Simulation summary

ScInO3 (Cm, #8) was studied in PBE, where its electron band mass equals 0.38 m_0.

Cs3NbO8 (I-42m) was studied in vdW-DF-cx, where its electron band mass equals 1.86 m_0.

Within PBE, HgZnGa4S8 (C2, #5) (at 1.5 GPa) is found to have an electron band mass of 0.21 m_0.

Y3ScO6 (R3, #146) was studied in PBEsol (remark: doubtful), where its electron band mass equals 1.27 m_0.

Within PBEsol, AgAlS2 (P3m1) (+1% uniaxial strain along [1-100]) (remark: doubtful) is found to have an electron band mass of 0.37 m_0.

Within PBEsol, ordered Si0.75Ge0.25O2 (R-3, #148) ((0001)-plane biaxial strain: -1.5%) is found to have an electron band mass of 0.39 m_0.

Na2CuClBr2 (P3m1, #156) was studied in r2SCAN+D3(BJ), where its electron band mass equals 0.33 m_0.

Within PBEsol, LiCu4BiO4 (C2, #5) ((001)-plane biaxial strain: -1%) is found to have an electron band mass of 0.91 m_0.